First-principles data

Calculations on the reaction BuSH → SBu* + H* (by S-H scission, with the H going to the surface's N; BuSH = butanethiol) on clean TiN(100) (1.16 nm² surface unit cell) with rev-vdW-DF2//r2SCAN+rVV10 (remark: not checked against measurements) yield a reaction energy (from the separated reactants to the adsorbed products) of -0.86 eV.

With r2SCAN, we obtain for Mg on Si's site next to a vacancy of N in beta-Si3N4 (P63/m) (charge +1, Cs symmetry, atom: the defect's Mg, with 3 N as neighbours) a single-atom (Einstein) wavenumber (stiffest axis, with all other atoms held) of 519 cm-1, a single-atom (Einstein) wavenumber (middle axis, with all other atoms held) of 474 cm-1 and a single-atom (Einstein) wavenumber (softest axis, with all other atoms held) of 203 cm-1.

Calculations on the elementary step COH* + * → CO* + H* on NbSi$_2$(10-12) with Si termination with rev-vdW-DF2 (remark: not checked against measurements) yield a reaction energy (each species adsorbed separately) of -0.93 eV.

Calculations on a surface Ir atom (bonded to 9 Ir, and to C of the adsorbate; 1.2 Å below the adsorbate-free surface's top heavy atom; one of 2 alike) beside reacted dicobalt hexacarbonyl tert-butylacetylene (split into C10H10Co2O4 (on Ir), CO (on Ir and O) and CO2 (with O from the slab, with no bond to the surface)) on Ir(111) with a quarter monolayer of O adsorbed at fcc hollows in a (2×2) pattern (adsorption density 0.98 nm⁻²) with RPBE ΔSCF on r2SCAN+rVV10 geometries (remark: its lab check passed, but had no case like this; other products may be lower) yield a core-level Ir 4f7/2 binding energy (from the Fermi level, calibrated to one measured line) of 60.53 eV and a core-level Ir 4f7/2 binding-energy shift (relative to the substrate's own line) of -0.28 eV.

Calculations on Pca2₁ ZrO$_2$ with 6.25% Y on cation sites and compensating vacancies on 1.56% of O sites, dopants filling adjacent cation planes perpendicular to the b axis in turn (uniform P → −P switching, O through the cation planes via Pbcm, unstressed Zr$_{30}$Y$_2$O$_{63}$ cell) with PBEsol (remark: not checked against measurements) yield a switching barrier of 137.1 meV per formula unit, an energy of the reversed state relative to the start, with the dopants left in place of -0.1 meV per formula unit and a spontaneous polarization (half the charge switched along c) of 66.3 μC/cm².

With HSE06 on r2SCAN+rVV10 geometries, we obtain for wurtzite ZnO with an oxygen vacancy at a 180° domain wall on the (10-10) plane (IDB*-type inversion domain wall (zigzag), defect in the +2 charge state, areal defect density 1/201 Å⁻², flat-wall migration) (remark: not checked against measurements; uncorrected for its images' field, which can attract the wall) a barrier for the wall to step through the defect (easier direction) of 2.058 eV, a barrier for the wall to step through the defect (harder direction) of 2.553 eV, a highest overall climb for the wall to pass the defect (easier direction) of 3.126 eV and a highest overall climb for the wall to pass the defect (harder direction) of 3.150 eV.

With transition-state theory on r2SCAN+rVV10, we obtain for the etch step SOCl2(g) → Cl (on 1 Ti) + SOCl (on 1 O and 1 Ti) (SOCl2 breaking its S-Cl bond) on clean rutile TiO$_2$(110) surface (surface unit cell of 1.15 nm²) (remark: not checked against measurements; sensitive to the slab's thickness) a log10 of the rate of crossing the barrier in s⁻¹ (from the gas at 1 Torr, per free site, 600 °C) of 4.1, a log10 of the rate constant of crossing the barrier in s⁻¹ (from the adsorbed state, 25 °C) of 8.1, a log10 of the rate constant of crossing the barrier in s⁻¹ (from the adsorbed state, 250 °C) of 9.7 and a log10 of the rate constant of crossing the barrier in s⁻¹ (from the adsorbed state, 600 °C) of 10.6.

With r2SCAN, we obtain for N$_{\mathrm{i}}$ in palladium (Pd) (Fm-3m) (a further low-energy defect structure, 6 Pd adjacent to the N atom, which lies 1.96 Å from the closest ideal Pd site) (remark: run without spin, though r2SCAN would give the crystal moments) a shortest N-Pd distance of 2.03 Å.

With HSE06 ΔSCF on r2SCAN geometries, we obtain for the O atom (of those within 4 Å) whose 1s level changes most at interstitial H (charge -1) in amorphous mixed oxide of indium, gallium and zinc in the atomic proportions 1:1:2 (remark: not checked against measurements; a learned potential made the glass; some sites include a lasting rearrangement of the glass; most sites probably have a lower form) a scatter (1σ) of the core-level O 1s binding-energy shift (over 21 sites) of 0.34 eV.

With CCSD(T)//ωB97X-D3(BJ), we obtain for the gas-phase ion-pair formation e⁻ + CrCp → Cr⁺ + Cp⁻ + e⁻ (remark: not checked against measurements) a thermochemical threshold energy at 0 K of 7.60 eV.

With PBE0-D3(BJ)//ωB97X-D3(BJ), we obtain for the gas-phase dissociative electron attachment e⁻ + GaCl3(PH3) → GaCl2(PH3)⁻ (as loosely held pieces) + Cl (remark: not checked against measurements) a thermochemical threshold energy at 0 K of 1.68 eV.

Calculations on SrTiO$_3$ in the perovskite structure with 1 La and 1 Al substituting for Sr and Ti, respectively, per 4 f.u. (epitaxial (111) film at a biaxial strain of +2%, most stable of the arrangements tested, P1 structure) with PBEsol (remark: not checked against measurements; for one orientation of the dopants) yield a lowest zone-center optical phonon (20-atom cell, no LO-TO splitting) of 63 cm-1 and a highest zone-center optical phonon (20-atom cell, no LO-TO splitting) of 782 cm-1.